{"formula": "H interstitial near the amorphous HfO2/monolayer WS2 interface", "case": "0.4 Å into the monolayer WS2 from interface 1, bonded to 1 O at charge +1, bonded to 1 Hf at charge -1", "xc": "HSE06+D3(BJ)", "remark": "one site in one model; a metastable level; its depth differs with its charge; this method missed its lab check", "trap level Et(0/-1) measured from EV of the WS2 monolayer [eV]": 0.64, "(0/-1) defect level below EC of 1L WS2 [eV]": 1.43, "E(0/-1) − EV, with EV of amorphous HfO2 [eV]": 1.89, "separation between the amorphous HfO2 conduction-band edge and the 0/-1 trap level, EC − Et [eV]": 3.66}